MACE-MPA-0 (machine-learned potential) gives Rb2K2SeTe [R3m, rhombohedral] a Voigt–Reuss–Hill shear modulus of 6.72 GPa, an isotropic Young's modulus in the Voigt–Reuss–Hill (VRH) scheme of 17.20 GPa, a maximum zone-centre phonon frequency ω_max of the modelled cell of 107.3 cm^-1, a mixing enthalpy with respect to R-3m Rb4SeTe and R-3m K4SeTe of 6.427 meV per atom, a polycrystalline Poisson's ratio ν (Hill average) of 0.279 and a polycrystalline longitudinal sound velocity of 2.831 km/s.
MACE-MPA-0 (machine-learned potential) gives Ti3ZrN4O2 [Amm2, orthorhombic] a Voigt–Reuss–Hill shear modulus of 34.49 GPa, an isotropic Young's modulus in the Voigt–Reuss–Hill (VRH) scheme of 95.78 GPa, a maximum zone-centre phonon frequency ω_max of the modelled cell of 775.0 cm^-1, a mixing enthalpy with respect to I4/mmm Zr2N2O and I4/mmm Ti2N2O of 6.923 meV per atom, a polycrystalline Poisson's ratio ν (Hill average) of 0.389 and a polycrystalline longitudinal sound velocity of 7.359 km/s.